When a surface Ru atom (bonded to 9 Ru, and to 2 C of the adsorbate; 1.1 Å below the adsorbate-free surface's top heavy atom; one of 2 alike) beside intact adsorbed benzaldehyde on Ru(0001) surface with a 1/4 ML p(2×2) oxygen adlayer in hcp hollow sites (coverage 0.99 per nm²) is calculated with RPBE ΔSCF on r²SCAN+rVV10 geometries (remark: its lab check passed, but had no case like this; a bond of the surface opens), the Ru 3d5/2 core-electron binding energy (CEBE) from E$_F$ on a scale anchored to one measured line is 279.60 eV and the Ru 3d5/2 relative binding energy (substrate line set to zero) is -0.40 eV.